amorphous Al2O3 with 7.2 OH per nm², etch step *Al + *OH + HF(g) + H2O(g) → *Al-F + H2O(g) + H2O(g) (HF turning OH into H2O, with H2O as the proton's relay), 1.11 nm² cell / r²SCAN+rVV10 (remark: not checked against measurements; a better way to the gas may need less; a lower path may exist; one patch of a glass that a learned potential made; the surface is metastable, as it has a lower form) / overall activation barrier including product desorption (maximum energy increase from any state to a subsequent one) 1.15 eV
B outdiffusion at θ-CuAl2(001) (Al termination), 1.4 B atoms/nm², from the lowest-energy site at a depth of 2.15–4.3 Å to the lowest-energy site within 2.15 Å below the surface / r²SCAN+rVV10 on rescaled rev-vdW-DF2 geometries (remark: not checked against measurements) / effective barrier for the overall process, ZPE not included 0.67 eV
Ru(0001) at a terrace loading of 1.0 F/nm², etch step *RuOF2 + *F → RuOF3(g) (the Ru is an adatom, and takes F from the terrace), surface unit cell of 1.01 nm² / RPBE//r²SCAN+rVV10 (remark: not checked against measurements; the open-shell product is less sure) / overall activation barrier including product desorption (maximum energy increase from any state to a subsequent one) 3.17 eV
β-Si3N4(0001), surface coverage 6.0 NH2 nm⁻² and 6.0 NH nm⁻², reaction N-H* + HfCp(NMe2)3 → N-Hf(C5H5)(NMe2)2* + HNMe2 (first ligand exchange), surface cell area 1.50 nm² / HSE06-D3(BJ)//r²SCAN+rVV10 (remark: r2SCAN+rVV10 missed its lab check on barriers; includes a rearrangement after desorption) / effective energy barrier including the desorption step (largest climb from any state to any later state) 1.16 eV
inward migration of atomic carbon at the (110) surface of molybdenum, carbon at 1.8 atoms per nm², moving from its lowest energy minimum at depths up to 2.15 Å to its lowest at depths of 2.15 to 4.3 Å / rev-vdW-DF2 / effective barrier for the overall process, ZPE not included 2.09 eV / change in the energy barrier on including zero-point energy -0.03 eV / frequency prefactor evaluated at 300 °C 8.1e+12 s⁻¹
α-cristobalite SiO2(101) with 4.9 NH2 per nm², etch step (*O)3Si(NH2) + HF(g) + NH3(g) → (*O)2SiF(NH2) + *OH + NH3(g) (HF breaking the Si-O back bond, with NH3 as the proton's relay), 1.63 nm² supercell / HSE06-D3(BJ)//r²SCAN+rVV10 (remark: r2SCAN+rVV10 missed its lab check on barriers; a better way to the gas may need less; the surface is metastable, as it has a lower form) / overall Ea (max. rise from any state to a later one, incl. desorption) 1.42 eV
out-diffusion of boron at the (110) face of tantalum, 1.6 B/nm², subsurface (≤ 2.15 Å deep) → surface, most stable site of each / r²SCAN+rVV10 on rescaled rev-vdW-DF2 geometries (remark: not checked against measurements) / effective barrier for the overall process, ZPE not included 1.07 eV
outward diffusion of O at the Ir(111) surface, the most weakly bound atom of an adsorbed layer of 10.3 O atoms/nm² (6 per cell), with the others left on the surface, from its most stable site 2.15 to 4.3 Å deep to that up to 2.15 Å deep / rev-vdW-DF2 (remark: not checked against measurements) / effective barrier for the overall process, ZPE not included 1.97 eV / change in the energy barrier on including zero-point energy -0.05 eV / frequency prefactor evaluated at 300 °C 1.1e+13 s⁻¹
dimerized Ge(100)-(2×1) with one terminal Ge-H bond per dimer atom, etch step (*Ge)GeF3 + HF(g) + HF(g) → *GeH + GeF4(g) + HF(g) (HF breaking the last Ge-Ge back bond, with a second HF as the proton's relay; once the site has reacted with 2 HF), 1.28 nm² supercell / HSE06-D3(BJ)//r²SCAN+rVV10 (remark: r2SCAN+rVV10 missed its lab check on barriers; a barrierless path may exist; a better way to the gas may need less; other bonds change too; the products lie above the transition state; the saddle covers only part of the step) / overall Ea (max. rise from any state to a later one, incl. desorption) 2.37 eV
out-diffusion of nitrogen at the (111) face of rhodium, adsorbed nitrogen at 10.6 atoms per nm² (6 per cell), only the most loosely bound atom below the surface, moving from its most favorable site between 2.15 and 4.3 Å deep to the most favorable one at most 2.15 Å deep / BEEF-vdW on rescaled rev-vdW-DF2 geometries (remark: not checked against measurements) / effective barrier for the overall process, ZPE not included 0.96 eV
Cu(100) at a terrace loading of 1.0 F/nm², etch step *CuF + *F → CuF2(g) (the Cu is an adatom, and takes F from the terrace), surface unit cell of 1.01 nm² / RPBE//r²SCAN+rVV10 (remark: not checked against measurements; a higher saddle may lie on the way; the open-shell product is less sure) / overall activation barrier including product desorption (maximum energy increase from any state to a subsequent one) 2.19 eV
hydroxylated monoclinic ZrO2(-111) surface with a bridging OH density of 4.5 nm⁻², reaction O-H* + Hf(NEtMe)4 → O-Hf(NEtMe)3* + HNEtMe (first ligand exchange), surface cell area 1.33 nm² / HSE06-D3(BJ)//r²SCAN+rVV10 (remark: r2SCAN+rVV10 missed its lab check on barriers) / effective energy barrier including the desorption step (largest climb from any state to any later state) 0.44 eV
near-surface outward diffusion of atomic F in the Si-terminated CoSi2(111) slab, adsorbed fluorine at 10.1 atoms per nm² (5 per cell), only the most loosely bound atom below the surface, moving from its most favorable site between 2.58 and 5.16 Å deep to the most favorable one at most 2.58 Å deep / BEEF-vdW on rescaled rev-vdW-DF2 geometries (remark: not checked against measurements; the thin clean slab is slightly more stable with its upper planes slid) / effective barrier for the overall process, ZPE not included 0.45 eV
hydroxylated m-HfO2(-111) with 2.3 terminal and 2.3 bridging OH groups per nm², reaction O-H* + Ir(acac)3 → O-Ir(acac)2* + Hacac (first ligand exchange), surface cell area 1.31 nm² / ωB97M-V//r²SCAN+rVV10 (remark: r2SCAN+rVV10 missed its lab check on barriers) / effective energy barrier including the desorption step (largest climb from any state to any later state) 3.34 eV
near-surface outward diffusion of atomic Cl in the Si-terminated NiSi2(111) slab, 2.0 Cl atoms/nm², from the lowest-energy site at a depth of 2.58–5.16 Å to the lowest-energy site within 2.58 Å below the surface / RPBE on rescaled rev-vdW-DF2 geometries (remark: not checked against measurements; a whole plane shifted sideways, so it may depend on the slab's size) / effective barrier for the overall process, ZPE not included 0.31 eV
Si(111) with a full layer of H, one on each top Si atom, etch step (*Si)SiHCl2 + H(g) → *Si• + SiH2Cl2(g) (H• breaking the last Si-Si back bond), surface unit cell of 1.15 nm² / HSE06-D3(BJ)//r²SCAN+rVV10 with a ωB97M-V cluster correction (remark: r2SCAN+rVV10 missed its lab check on barriers; no saddle was found; semilocal DFT tends to lower or remove radicals' barriers) / overall activation barrier including product desorption (maximum energy increase from any state to a subsequent one) 0.36 eV